Calculated properties

Formula & Symmetry & Case & experimental value & Theory & Remark & Result \\
\hline
SnZrCl6 & No. 148 & - & - & PET-MAD-S 1.6 (machine-learned potential) & - & G_VRH 11.40 GPa; isotropic Young's modulus in the Voigt–Reuss–Hill (VRH) scheme 28.28 GPa; elastic modulus C11 31.45 GPa; elastic modulus C12 7.76 GPa; elastic modulus C13 13.52 GPa; elastic modulus C33 31.91 GPa \\
MgZrAg & No. 129 & - & - & DFT-PBEsol & - & volume per atom 19.9 Å3/atom \\
BeZnSn2As4 & I-4 & - & - & DFT-PBEsol & - & heat of formation -0.15 eV per atom \\
ordered Cd0.5Zn1.5SnO4 & No. 166 & - & - & AM05 & doubtful: it includes the strain energy of another functional's geometry & heat of formation -1.35 eV per atom \\
WMoRuCu & No. 25 & - & - & DFT-HSE06 & - & bulk elastic modulus 279 GPa \\
Li3NbO4 & I4/mmm & at 6 GPa & - & evGW0@PBEsol & - & calculated minimum direct band gap 3.225 eV \\
Ga4AsSb3 & P3m1 & - & - & DFT-PBEsol & without LO-TO splitting & highest-frequency Γ mode without LO–TO splitting 246 cm-1 \\
RuPSe & No. 14 & - & density = 7.14 g/cm³ (arsenopyrite type, 298 K, X-ray density) & DFT-r2SCAN & - & mass per unit volume 7.119 g cm⁻³; avg. NN distance rNN 2.392 angstrom; unit-cell edge length a 5.935 angstrom; lattice constant b 5.948 angstrom; unit-cell edge length c 6.015 angstrom; angle β between the conventional lattice vectors a and c 112.0 deg \\
CaZnGa & No. 194 & - & - & PET-OMAD-S (machine-learned potential) & - & G_VRH 38.73 GPa; isotropic Young's modulus in the Voigt–Reuss–Hill (VRH) scheme 90.96 GPa; elastic modulus C11 129.8 GPa; elastic modulus C12 22.87 GPa; elastic modulus C13 23.33 GPa; elastic modulus C33 54.13 GPa \\
AgCuPS4 & I-4 & - & - & DFT-r2SCAN & without LO-TO splitting & highest-frequency Γ mode without LO–TO splitting 532 cm-1 \\
Sc2MnAgC & No. 123 & under uniaxial strain of +1.5% in the [001] direction & - & DFT-HSE06 & - & DOS near EF (about ±0.4 eV) 0.431 states/eV per atom; largest local magnetic moment (spin contribution) 3.668 μB; E(ε) − E(0) 2.112 meV atom⁻¹; stress along the uniaxial loading direction (positive for tension) 2.583 GPa \\
B3 MgSe & - & pressurized to 1.5 GPa & MgSe (zinc blende, F-43m) at ambient pressure: band gap = 4.05 eV (300 K) & GLLB-SC & - & calculated bandgap 5.16 eV \\
AcScF6 & No. 166 & pressurized to 8 GPa & - & DFT-r2SCAN & - & wavenumber of the lowest-lying optical phonon at the Brillouin zone centre (negative if imaginary) -120.9 cm-1; relative permittivity εr (electronic contribution, averaged over directions) 2.627; static refractive index n(0) averaged over directions 1.621; ne − no 0.033 \\
ZnZrF6 & No. 148 & - & - & DFT-r2SCAN & doubtful: the cell may not be fully relaxed & wavenumber of the lowest-lying optical phonon at the Brillouin zone centre (negative if imaginary) -25.90 cm-1 \\
InGaS2Se & No. 8 & +1.5% (001) biaxial strain & - & DFT (LDA) & - & calculated minimum direct band gap 0.326 eV \\
AgCuZn2 & No. 59 & - & - & DFT-PBEsol & - & DOS near EF (about ±0.4 eV) 0.285 states/eV per atom; G_VRH 28.97 GPa; isotropic Young's modulus in the Voigt–Reuss–Hill (VRH) scheme 80.54 GPa; highest Gamma-point phonon wavenumber of the calculated cell 216.1 cm-1; Hill-averaged Poisson ratio 0.390; vL (polycrystal) 4.203 km s⁻¹ \\
KHBr2 & No. 15 & - & - & DFT-PBEsol & without LO-TO splitting & highest-frequency Γ mode without LO–TO splitting 1108 cm-1 \\
TiRu7 & Fmm2 & - & - & DFT-HSE06 & - & calculated bandgap 0.00 eV \\
GaAl2N3 & No. 71 & +1.5% (010) biaxial strain & - & DFT-r2SCAN & - & E(ε) − E(0) 4.984 meV atom⁻¹; average in-plane stress (σxx + σyy)/2 (tensile > 0) 6.124 GPa \\
TaTiN2 & Pmn21 & - & - & DFT-r2SCAN & - & DOS near EF (about ±0.2 eV) 0.468 states/eV per atom \\
ordered MgS0.5Se0.5 & No. 166 & +1% (0001) biaxial strain & - & PET-OMAD-S+D3(BJ) (machine-learned potential) & - & volume per atom 18.3 Å3/atom \\
LiSrCuClF5 & P1 & - & - & SevenNet-0 (machine-learned potential) & - & volume per atom 14.8 Å3/atom \\
W2ZnO4 & No. 227 & -0.75% (111) biaxial strain & - & DFT-r2SCAN & - & wavenumber of the lowest-lying optical phonon at the Brillouin zone centre (negative if imaginary) -400.9 cm-1 \\
ordered Pd2Si0.5Ge0.5 & No. 74 & - & - & WC & - & calculated bandgap 0.00 eV \\